Q: What does DFT-LDA give for MgYPdCu (F-43m)?
A: The elastic tensor component C44 is 22.94 GPa, the ν_VRH is 0.387, the speed of sound (longitudinal, polycrystalline) is 4.389 km s⁻¹, the speed of sound (shear waves, polycrystal) is 1.885 km s⁻¹ and the Debye temperature from elastic constants is 244.4 K.

Q: What does MACE-MPA-0 (machine-learned potential) give for GaGe2Sb (I-42d)?
A: The elastic tensor component C44 is 20.51 GPa, the ν_VRH is 0.360, the calculated Vickers hardness (empirical relation) is 2.176 GPa, the speed of sound (longitudinal, polycrystalline) is 3.544 km s⁻¹, the speed of sound (shear waves, polycrystal) is 1.658 km s⁻¹ and the Debye temperature from elastic constants is 186.0 K.

Q: What does SOGGA give for Cs2RbPF6 (Fm-3m)?
A: The elastic tensor component C44 is 7.12 GPa, the ν_VRH is 0.344, the speed of sound (longitudinal, polycrystalline) is 3.484 km s⁻¹, the speed of sound (shear waves, polycrystal) is 1.697 km s⁻¹ and the Debye temperature from elastic constants is 209.9 K.

Task: estimate the SevenNet-l3i5 (machine-learned potential) result for NaGaGe (P63/mmc).
Answer: elastic tensor component C44 5.26 GPa, ν_VRH 0.327, speed of sound (longitudinal, polycrystalline) 3.546 km s⁻¹, speed of sound (shear waves, polycrystal) 1.799 km s⁻¹ and Debye temperature from elastic constants 206.9 K

Q: What does SevenNet-l3i5 (machine-learned potential) give for Ta2W2Mo (I4mm)?
A: The elastic tensor component C44 is 66.97 GPa, the ν_VRH is 0.389, the speed of sound (longitudinal, polycrystalline) is 4.573 km s⁻¹, the speed of sound (shear waves, polycrystal) is 1.948 km s⁻¹ and the Debye temperature from elastic constants is 256.2 K.

Task: estimate the r2SCAN meta-GGA result for TaMn (Pm-3m).
Answer: elastic tensor component C44 99.14 GPa, ν_VRH 0.283, speed of sound (longitudinal, polycrystalline) 5.541 km s⁻¹, speed of sound (shear waves, polycrystal) 3.046 km s⁻¹ and Debye temperature from elastic constants 417.8 K

Q: What does PET-OMAD-S (machine-learned potential) give for Ag5AuIn2 (I4/mmm)?
A: The elastic tensor component C44 is 28.32 GPa, the ν_VRH is 0.401, the speed of sound (longitudinal, polycrystalline) is 3.330 km s⁻¹, the speed of sound (shear waves, polycrystal) is 1.356 km s⁻¹ and the Debye temperature from elastic constants is 175.1 K.

Task: estimate the PET-OMAD-S (machine-learned potential) result for W3V (P4/mmm).
Answer: elastic tensor component C44 102.2 GPa, ν_VRH 0.329, speed of sound (longitudinal, polycrystalline) 4.935 km s⁻¹, speed of sound (shear waves, polycrystal) 2.494 km s⁻¹ and Debye temperature from elastic constants 337.2 K

Q: What does MACE-MPA-0+D3(BJ) (machine-learned potential) give for InGaSSe (P6_3mc)?
A: The elastic tensor component C44 is 10.39 GPa and the ν_VRH is 0.259.

Q: What does PET-OMAD-S (machine-learned potential) give for TiVInC (P-6m2)?
A: The elastic tensor component C44 is 89.98 GPa, the ν_VRH is 0.234, the speed of sound (longitudinal, polycrystalline) is 6.107 km s⁻¹, the speed of sound (shear waves, polycrystal) is 3.599 km s⁻¹ and the Debye temperature from elastic constants is 495.5 K.

Q: What does PET-MAD-S 1.6 (machine-learned potential) give for Ga3AlBAs5 (R3m)?
A: The elastic tensor component C44 is 44.40 GPa, the ν_VRH is 0.232, the calculated Vickers hardness (empirical relation) is 7.204 GPa, the speed of sound (longitudinal, polycrystalline) is 5.267 km s⁻¹, the speed of sound (shear waves, polycrystal) is 3.111 km s⁻¹ and the Debye temperature from elastic constants is 372.3 K.

Q: What does Stillinger-Weber (force field) give for Zn5STe4 (I-4)?
A: The elastic tensor component C44 is 30.31 GPa, the ν_VRH is 0.330, the speed of sound (longitudinal, polycrystalline) is 4.397 km s⁻¹, the speed of sound (shear waves, polycrystal) is 2.213 km s⁻¹ and the Debye temperature from elastic constants is 247.8 K.

Q: What does MACE-MPA-0 (machine-learned potential) give for BaAg2Sn3 (P6/mmm)?
A: The elastic tensor component C44 is 10.11 GPa, the ν_VRH is 0.346, the speed of sound (longitudinal, polycrystalline) is 2.845 km s⁻¹, the speed of sound (shear waves, polycrystal) is 1.380 km s⁻¹ and the Debye temperature from elastic constants is 152.3 K.

Q: What does PET-MAD-S 1.6 (machine-learned potential) give for Au2CuVTe4 (P-42m)?
A: The elastic tensor component C44 is 15.19 GPa, the largest normal-mode wavenumber at the simulation cell's Brillouin-zone center is 255.6 cm-1, the ν_VRH is 0.305, the speed of sound (longitudinal, polycrystalline) is 2.764 km s⁻¹, the speed of sound (shear waves, polycrystal) is 1.464 km s⁻¹ and the Debye temperature from elastic constants is 159.2 K.

Q: What does MACE-MPA-0 (machine-learned potential) give for La2ZnAgGe2 (P-6m2)?
A: The elastic tensor component C44 is 39.25 GPa, the ν_VRH is 0.263, the speed of sound (longitudinal, polycrystalline) is 4.051 km s⁻¹, the speed of sound (shear waves, polycrystal) is 2.299 km s⁻¹ and the Debye temperature from elastic constants is 263.5 K.

Task: estimate the MACE-MPA-0 (machine-learned potential) result for Ga2Al2P3Sb (R3m).
Answer: elastic tensor component C44 32.35 GPa, ν_VRH 0.297, calculated Vickers hardness (empirical relation) 5.256 GPa, speed of sound (longitudinal, polycrystalline) 5.694 km s⁻¹, speed of sound (shear waves, polycrystal) 3.060 km s⁻¹ and Debye temperature from elastic constants 358.8 K

Q: What does MACE-MPA-0 (machine-learned potential) give for Hg2SnGeP4 (I-4)?
A: The elastic tensor component C44 is 26.40 GPa, the ν_VRH is 0.348, the speed of sound (longitudinal, polycrystalline) is 3.966 km s⁻¹, the speed of sound (shear waves, polycrystal) is 1.913 km s⁻¹ and the Debye temperature from elastic constants is 220.7 K.

Q: What does rev-vdW-DF2 give for CdSnSSe (P-6m2)?
A: The elastic tensor component C44 is 8.13 GPa, the ν_VRH is 0.386, the speed of sound (longitudinal, polycrystalline) is 3.684 km s⁻¹, the speed of sound (shear waves, polycrystal) is 1.590 km s⁻¹ and the Debye temperature from elastic constants is 183.2 K.

Task: estimate the DFT (PBEsol) result for In4AlAs5 (R3m).
Answer: elastic tensor component C44 24.91 GPa, ν_VRH 0.291, calculated Vickers hardness (empirical relation) 4.266 GPa, speed of sound (longitudinal, polycrystalline) 4.260 km s⁻¹, speed of sound (shear waves, polycrystal) 2.313 km s⁻¹ and Debye temperature from elastic constants 255.9 K

Q: What does MACE-MPA-0 (machine-learned potential) give for Ba3HfZr2O9 (P-3m1)?
A: The elastic tensor component C44 is 95.87 GPa, the ν_VRH is 0.256, the speed of sound (longitudinal, polycrystalline) is 6.382 km s⁻¹, the speed of sound (shear waves, polycrystal) is 3.656 km s⁻¹ and the Debye temperature from elastic constants is 487.8 K.

Task: estimate the MACE-MPA-0 (machine-learned potential) result for HfNb3Si2C6 (P3m1).
Answer: elastic tensor component C44 34.15 GPa, ν_VRH 0.365, speed of sound (longitudinal, polycrystalline) 5.639 km s⁻¹, speed of sound (shear waves, polycrystal) 2.603 km s⁻¹ and Debye temperature from elastic constants 366.8 K

Task: estimate the Stillinger-Weber (force field) result for Hg4Zn2S3Se3 (P3m1).
Answer: elastic tensor component C44 22.78 GPa, ν_VRH 0.332, speed of sound (longitudinal, polycrystalline) 3.772 km s⁻¹, speed of sound (shear waves, polycrystal) 1.890 km s⁻¹ and Debye temperature from elastic constants 216.6 K

Task: estimate the PET-MAD-S 1.6 (machine-learned potential) result for RbSrRhF6 (P312).
Answer: elastic tensor component C44 25.59 GPa, ν_VRH 0.361, speed of sound (longitudinal, polycrystalline) 4.196 km s⁻¹, speed of sound (shear waves, polycrystal) 1.959 km s⁻¹ and Debye temperature from elastic constants 254.1 K

Task: estimate the SevenNet-l3i5 (machine-learned potential) result for BiAlF6 (R-3).
Answer: elastic tensor component C44 35.03 GPa, ν_VRH -0.038, speed of sound (longitudinal, polycrystalline) 2.955 km s⁻¹, speed of sound (shear waves, polycrystal) 2.127 km s⁻¹ and Debye temperature from elastic constants 275.3 K